lanthanum palladium germanide La₃Pd₄Ge₄ (C2/m, No. 12), As at the Ge position (As_Ge) (5-fold site), on 1 of 12 sublattice sites by r²SCAN-L -> density of electronic states g(E) within roughly 0.4 eV on either side of the Fermi level 0.638 states/eV per atom
intermetallic VPt₄Ni₃ (I4/mmm, No. 139), neutral interstitial O atom (Oᵢ), simulation box of 32 atoms by r²SCAN (remark: doubtful) -> density of electronic states g(E) within roughly 0.4 eV on either side of the Fermi level 0.889 states/eV per atom, DOS spin polarization near EF -45.53 %, total spin moment per cell 10.21 μ_B, largest local spin magnetic moment μ_spin 1.048 μ_B